- a-GaZnO (Ga:Zn = 5:1), O atom (neighbours Ga at 1.90 Å (which has 5 O), Ga at 1.91 Å (4 O), Ga at 1.92 Å (4 O); 2.31 Å from the defect) at interstitial H (charge 0; as H on metal; nearest metals Ga at 2.0 Å, Ga at 2.4 Å, Ga at 2.9 Å, Ga at 3.0 Å and Ga at 3.0 Å): LAK on r²SCAN geometries (remark: a learned potential made the glass; this form is never the stable one in HSE06) s-orbital spin population in the atom's PAW sphere 0.008 electrons, on-site p spin magnetisation within the PAW radius 0.071 electrons
- low-density a-InGaZnO4 model with ρ = 5.53 g·cm⁻³, O atom (neighbours In at 2.07 Å (which has 5 O), In at 2.13 Å (6 O), In at 2.18 Å (6 O); 2.93 Å from the defect) at an O vacancy (charge +1; the missing O was bonded to 3 In and 1 Ga; nearest metals Ga at 1.8 Å, In at 2.3 Å, In at 2.5 Å, In at 2.7 Å and Ga at 3.3 Å): LAK on r²SCAN geometries (remark: a learned potential made the glass; this form is never the stable one in HSE06) s-orbital spin population in the atom's PAW sphere 0.008 electrons, on-site p spin magnetisation within the PAW radius 0.057 electrons
- In-Ga-Zn oxide (amorphous, 1:4:1 metal atomic ratio), In atom (neighbours O at 2.06, 2.11, 2.14, 2.20 and 2.24 Å; nearest metal Zn at 2.94 Å; 4.86 Å from the defect) at an O vacancy (charge +1; the missing O was bonded to 1 In and 2 Ga; nearest metals Ga at 1.5 Å, Ga at 1.8 Å, In at 2.2 Å, Ga at 3.4 Å and In at 3.4 Å): HSE06 on r²SCAN geometries (remark: a learned potential made the glass; this form is never the stable one in HSE06) s-orbital spin population in the atom's PAW sphere 0.001 electrons, on-site p spin magnetisation within the PAW radius 0.001 electrons, local d spin magnetization in the PAW sphere 0.001 electrons
- amorphous In-Zn oxide (In:Zn = 1:3), Zn atom (neighbours O at 2.02, 2.05, 2.06 and 2.24 Å; H at 1.76 Å; nearest metal Zn at 2.76 Å; 1.76 Å from the defect) at interstitial H (charge 0; as H on metal; nearest metals Zn at 1.7 Å, Zn at 1.8 Å, Zn at 2.5 Å, Zn at 2.8 Å and Zn at 2.8 Å): HSE06 on r²SCAN geometries (remark: a learned potential made the glass; the structure isn't a minimum in HSE06; this form is never the stable one in HSE06) s-orbital spin population in the atom's PAW sphere -0.008 electrons, on-site p spin magnetisation within the PAW radius 0.023 electrons, local d spin magnetization in the PAW sphere 0.044 electrons
- a-InZnO (In:Zn = 1:5), O atom (neighbours Zn at 1.96 Å (which has 4 O), Zn at 2.04 Å (4 O), Zn at 2.06 Å (4 O), In at 2.11 Å (4 O); 3.11 Å from the defect) at an O vacancy (charge +1; the missing O was bonded to 2 In and 2 Zn; nearest metals Zn at 2.0 Å, In at 2.3 Å, Zn at 2.5 Å, In at 2.9 Å and Zn at 3.3 Å): HSE06 on r²SCAN geometries (remark: a learned potential made the glass; it may ionize in a larger cell; this form is never the stable one in HSE06) s-orbital spin population in the atom's PAW sphere 0.008 electrons, on-site p spin magnetisation within the PAW radius 0.050 electrons
- In-Ga-Zn oxide (amorphous, 2:1:1 metal atomic ratio), H atom (neighbours Zn at 1.80 Å (which has 4 O), Zn at 1.90 Å (4 O), In at 2.02 Å (5 O); nearest O at 2.21 and 2.33 Å) with the most spin in its sphere at interstitial H (charge 0; as H on metal; nearest metals Zn at 1.8 Å, Zn at 1.9 Å, In at 2.0 Å, Zn at 2.4 Å and Ga at 3.2 Å): LAK on r²SCAN geometries (remark: a learned potential made the glass; this form is never the stable one in HSE06) s-orbital spin population in the atom's PAW sphere 0.191 electrons
- a-InZnO (In:Zn = 1:1), Zn atom (neighbours O at 1.92, 1.98, 1.98 and 2.02 Å; nearest metal Zn at 3.06 Å; 4.19 Å from the defect) at interstitial H (charge 0; as H on metal; nearest metals Zn at 1.7 Å, In at 2.1 Å, In at 2.4 Å, In at 3.0 Å and In at 3.3 Å): r²SCAN (remark: a learned potential made the glass; the structure isn't a minimum in HSE06; this form is never the stable one in HSE06) s-orbital spin population in the atom's PAW sphere -0.002 electrons, on-site p spin magnetisation within the PAW radius 0.000 electrons, local d spin magnetization in the PAW sphere 0.013 electrons
- amorphous In-Ga-Zn oxide (In:Ga:Zn = 3:1:2), In atom (neighbours O at 2.12, 2.16, 2.17, 2.22, 2.24 and 2.27 Å; nearest metal Zn at 3.23 Å; 4.0 Å from the defect) at interstitial H (charge 0; as H on metal; nearest metals Zn at 1.9 Å, In at 2.0 Å, Ga at 2.6 Å, In at 2.9 Å and Zn at 3.0 Å): HSE06 on r²SCAN geometries (remark: a learned potential made the glass; the structure isn't a minimum in HSE06; this form is never the stable one in HSE06) s-orbital spin population in the atom's PAW sphere -0.002 electrons, on-site p spin magnetisation within the PAW radius -0.001 electrons, local d spin magnetization in the PAW sphere 0.001 electrons
- a-InGaO (In:Ga = 3:1), In atom (neighbours O at 2.02, 2.05, 2.12 and 2.18 Å; nearest metal Ga at 3.11 Å; 2.12 Å from the defect) at an O vacancy (charge +1; the missing O was bonded to 3 In and 1 Ga; nearest metals In at 2.1 Å, In at 2.1 Å, Ga at 2.4 Å, In at 2.6 Å and In at 3.6 Å): HSE06 on r²SCAN geometries (remark: a learned potential made the glass; it may ionize in a larger cell; this form is never the stable one in HSE06) s-orbital spin population in the atom's PAW sphere 0.030 electrons, on-site p spin magnetisation within the PAW radius 0.025 electrons, local d spin magnetization in the PAW sphere 0.010 electrons
- amorphous Ga-Zn oxide (Ga:Zn = 2:1), Ga atom (neighbours O at 1.85, 1.89, 1.92 and 2.24 Å; H at 1.65 Å; nearest metal Ga at 2.88 Å; 1.65 Å from the defect) at an O vacancy holding one H (charge 0; as H on metal; the missing O was bonded to 3 Ga; nearest metals Ga at 1.7 Å, Ga at 1.7 Å, Ga at 2.0 Å, Ga at 3.3 Å and Zn at 3.4 Å): LAK on r²SCAN geometries (remark: a learned potential made the glass; this form is never the stable one in HSE06) s-orbital spin population in the atom's PAW sphere 0.022 electrons, on-site p spin magnetisation within the PAW radius 0.025 electrons, local d spin magnetization in the PAW sphere 0.006 electrons
- a-InGaO (In:Ga = 1:1), O atom (neighbours Ga at 1.82 Å (which has 4 O), Ga at 1.90 Å (3 O), In at 2.14 Å (4 O); 2.92 Å from the defect) at an O vacancy (charge +1; the missing O was bonded to 3 Ga; nearest metals Ga at 1.9 Å, Ga at 2.1 Å, Ga at 2.3 Å, Ga at 3.3 Å and In at 3.4 Å): HSE06 on r²SCAN geometries (remark: a learned potential made the glass; the structure isn't a minimum in HSE06; it may ionize in a larger cell; this form is never the stable one in HSE06) s-orbital spin population in the atom's PAW sphere 0.008 electrons, on-site p spin magnetisation within the PAW radius 0.037 electrons
- In-Ga-Zn oxide (amorphous, 10:1:1 metal atomic ratio), Zn atom (neighbours O at 2.00, 2.02, 2.03, 2.10 and 2.17 Å; H at 1.83 Å; nearest metal Ga at 2.75 Å; 1.83 Å from the defect) at interstitial H (charge 0; as H on metal; nearest metals Zn at 1.8 Å, In at 2.4 Å, Ga at 2.7 Å, In at 3.0 Å and Ga at 3.1 Å): HSE06 on r²SCAN geometries (remark: a learned potential made the glass; this form is never the stable one in HSE06) s-orbital spin population in the atom's PAW sphere -0.005 electrons, on-site p spin magnetisation within the PAW radius 0.003 electrons, local d spin magnetization in the PAW sphere 0.042 electrons
- amorphous In-Ga-Zn oxide (In:Ga:Zn = 5:1:6), In atom (neighbours O at 2.07, 2.09, 2.13, 2.21 and 2.39 Å; nearest metal In at 3.27 Å; 2.24 Å from the defect) at an O vacancy (charge +1; the missing O was bonded to 4 In; nearest metals In at 1.7 Å, In at 2.2 Å, In at 2.3 Å, In at 2.4 Å and Zn at 3.7 Å): LAK on r²SCAN geometries (remark: a learned potential made the glass; it may ionize in a larger cell; this form is never the stable one in HSE06) s-orbital spin population in the atom's PAW sphere 0.012 electrons, on-site p spin magnetisation within the PAW radius 0.002 electrons, local d spin magnetization in the PAW sphere 0.002 electrons
- a-GaZnO (Ga:Zn = 1:1), H atom (neighbours Ga at 1.60 Å (which has 3 O), Ga at 1.97 Å (4 O); nearest O at 2.30 and 2.52 Å) at an O vacancy holding one H (charge 0; as H on metal; the missing O was bonded to 3 Ga; nearest metals Ga at 1.8 Å, Ga at 1.9 Å, Ga at 2.3 Å, Zn at 3.1 Å and Zn at 3.2 Å): HSE06 on r²SCAN geometries (remark: a learned potential made the glass; this form is never the stable one in HSE06) s-orbital spin population in the atom's PAW sphere 0.001 electrons
- In-Ga-Zn oxide (amorphous, 2:1:3 metal atomic ratio), O atom (neighbours Zn at 1.99 Å (which has 4 O), Zn at 2.01 Å (4 O), In at 2.13 Å (6 O), In at 2.24 Å (5 O); 3.48 Å from the defect) at an O vacancy holding one H (charge 0; as H on metal; the missing O was bonded to 2 In, 1 Ga and 1 Zn; nearest metals In at 1.7 Å, In at 1.8 Å, Ga at 2.5 Å, Zn at 2.6 Å and Zn at 3.2 Å): LAK on r²SCAN geometries (remark: a learned potential made the glass; this form is never the stable one in HSE06) s-orbital spin population in the atom's PAW sphere 0.003 electrons, on-site p spin magnetisation within the PAW radius 0.049 electrons
- a-InZnO (In:Zn = 5:1), Zn atom (neighbours O at 1.98, 2.03, 2.03 and 2.09 Å; H at 1.85 Å; nearest metal Zn at 2.98 Å; 1.85 Å from the defect) at interstitial H (charge 0; as H on metal; nearest metals Zn at 1.9 Å, Zn at 2.8 Å, Zn at 3.0 Å, In at 3.0 Å and In at 3.1 Å): r²SCAN (remark: a learned potential made the glass; this form is never the stable one in HSE06) s-orbital spin population in the atom's PAW sphere -0.010 electrons, on-site p spin magnetisation within the PAW radius 0.003 electrons, local d spin magnetization in the PAW sphere 0.043 electrons
- In-Ga-Zn oxide (amorphous, 3:2:1 metal atomic ratio), O atom (neighbours In at 2.07 Å (which has 4 O), In at 2.11 Å (5 O), In at 2.26 Å (6 O); 2.43 Å from the defect) at interstitial H (charge 0; as H on metal; nearest metals Ga at 1.9 Å, In at 2.4 Å, In at 2.5 Å, In at 2.6 Å and Ga at 2.9 Å): HSE06 on r²SCAN geometries (remark: a learned potential made the glass; this form is never the stable one in HSE06) s-orbital spin population in the atom's PAW sphere 0.003 electrons, on-site p spin magnetisation within the PAW radius 0.058 electrons
- In-Ga-Zn oxide (amorphous, 4:1:1 metal atomic ratio), In atom (neighbours O at 2.08, 2.11, 2.12, 2.16 and 2.18 Å; nearest metal In at 3.09 Å; 2.73 Å from the defect) at interstitial H (charge 0; as H on metal; nearest metals Zn at 1.7 Å, In at 2.7 Å, In at 2.7 Å, In at 2.8 Å and In at 3.0 Å): LAK on r²SCAN geometries (remark: a learned potential made the glass; this form is never the stable one in HSE06) s-orbital spin population in the atom's PAW sphere -0.002 electrons, on-site p spin magnetisation within the PAW radius -0.002 electrons, local d spin magnetization in the PAW sphere 0.000 electrons
- Ga2O3 (amorphous), O atom (neighbours Ga at 1.78 Å (which has 3 O), Ga at 1.92 Å (5 O), Ga at 1.94 Å (5 O); 3.02 Å from the defect) at an O vacancy holding one H (charge 0; as H on metal; the missing O was bonded to 3 Ga; nearest metals Ga at 1.1 Å, Ga at 1.8 Å, Ga at 3.0 Å, Ga at 3.5 Å and Ga at 3.7 Å): HSE06 on r²SCAN geometries (remark: a learned potential made the glass; this form is never the stable one in HSE06) s-orbital spin population in the atom's PAW sphere 0.005 electrons, on-site p spin magnetisation within the PAW radius 0.064 electrons
- amorphous In-Ga oxide (In:Ga = 1:5), O atom (neighbours Ga at 1.89 Å (which has 4 O), Ga at 1.89 Å (4 O), Ga at 1.94 Å (3 O); 3.2 Å from the defect) at an O vacancy holding one H (charge 0; as H on metal; the missing O was bonded to 1 In and 2 Ga; nearest metals Ga at 1.8 Å, Ga at 2.0 Å, In at 2.1 Å, Ga at 3.6 Å and Ga at 3.6 Å): LAK on r²SCAN geometries (remark: a learned potential made the glass; it may ionize in a larger cell; this form is never the stable one in HSE06) s-orbital spin population in the atom's PAW sphere 0.009 electrons, on-site p spin magnetisation within the PAW radius 0.038 electrons
- a-InZnO (In:Zn = 1:2), O atom (neighbours Zn at 1.93 Å (which has 4 O), Zn at 1.96 Å (4 O), In at 2.05 Å (4 O); 3.01 Å from the defect) with the most spin in its sphere at an O vacancy (charge +1; the missing O was bonded to 1 In and 2 Zn; nearest metals Zn at 1.9 Å, Zn at 1.9 Å, In at 2.1 Å, Zn at 3.3 Å and Zn at 3.4 Å): LAK on r²SCAN geometries (remark: a learned potential made the glass; this form is never the stable one in HSE06) s-orbital spin population in the atom's PAW sphere 0.006 electrons, on-site p spin magnetisation within the PAW radius 0.080 electrons
- In-Ga-Zn oxide (amorphous, 1:3:2 metal atomic ratio), In atom (neighbours O at 2.11, 2.12, 2.18, 2.19, 2.29 and 2.44 Å; nearest metal Ga at 2.97 Å; 2.44 Å from the defect) at an O vacancy (charge +1; the missing O was bonded to 1 In and 3 Ga; nearest metals Ga at 1.6 Å, Ga at 1.8 Å, Ga at 2.3 Å, In at 2.4 Å and Ga at 3.2 Å): r²SCAN (remark: a learned potential made the glass; this form is never the stable one in HSE06) s-orbital spin population in the atom's PAW sphere -0.002 electrons, on-site p spin magnetisation within the PAW radius -0.002 electrons, local d spin magnetization in the PAW sphere 0.000 electrons
- amorphous In-Ga-Zn oxide (In:Ga:Zn = 1:2:1), In atom (neighbours O at 2.10, 2.10, 2.11, 2.16 and 2.28 Å; nearest metal Zn at 2.91 Å; 2.39 Å from the defect) at an O vacancy (charge +1; the missing O was bonded to 1 In, 2 Ga and 1 Zn; nearest metals Ga at 1.8 Å, In at 2.4 Å, Ga at 2.4 Å, Zn at 2.4 Å and Ga at 3.5 Å): r²SCAN (remark: a learned potential made the glass; this form is never the stable one in HSE06) s-orbital spin population in the atom's PAW sphere 0.004 electrons, on-site p spin magnetisation within the PAW radius 0.004 electrons, local d spin magnetization in the PAW sphere 0.004 electrons
- In-Ga-Zn oxide (amorphous, 3:1:1 metal atomic ratio), In atom (neighbours O at 2.11, 2.12, 2.15 and 2.16 Å; nearest metal Zn at 3.28 Å; 2.1 Å from the defect) with the most spin in its sphere at an O vacancy holding one H (charge 0; as H on metal; the missing O was bonded to 3 In; nearest metals In at 2.0 Å, In at 2.1 Å, In at 2.1 Å, Ga at 3.5 Å and In at 3.8 Å): LAK on r²SCAN geometries (remark: a learned potential made the glass; it may ionize in a larger cell; this form is never the stable one in HSE06) s-orbital spin population in the atom's PAW sphere 0.155 electrons, on-site p spin magnetisation within the PAW radius 0.080 electrons, local d spin magnetization in the PAW sphere 0.005 electrons